DFT results

Within DFT-r2SCAN, Li3PS2Se2 (100) [No. 113] (6.2 Å thick film) is found to have an electron affinity of 3.38 eV.

SnGeBi4Se8 [No. 8] was studied in MACE-MPA-0+D3(BJ) (machine-learned potential), where its Voigt–Reuss–Hill shear modulus equals 15.06 GPa, its E_Hill equals 40.44 GPa and its Poisson's ratio (Voigt–Reuss–Hill average) equals 0.343.

MgCd2SeTe2 (010) [No. 8] (6.7 Å thick film) was studied in HSE06@PBE, where its electron affinity equals 3.47 eV.

Within AM05, rock-salt MgS [Fm-3m] is found to have a formation energy per atom of -1.45 eV atom⁻¹. Experimentally, it has a formation enthalpy of -348 kJ/mol, or -1.8 eV/atom (niningerite, 298.15 K).